[HSE] NbV4Mn5 (P4/mmm), (101) surface, 11.3 Å film: work function φ = 3.9 eV
[r2SCAN+SOC] intermetallic Mg5Zn (R32, #155), Al at the Zn position, sublattice concentration 1/8: electronic density of states near the Fermi level (within about 0.4 eV) = 0.318 states/eV per atom
[r²SCAN] ordered MoAs0.75P0.25 (Pm, #6): average volume per atom = 16 Å³/atom
[LDA] intermetallic Ni2AgAl3 (P3m1, #156), neutral Ni vacancy (6-fold site), supercell of 24 atoms: electronic density of states near the Fermi level (within about 0.4 eV) = 0.506 states/eV per atom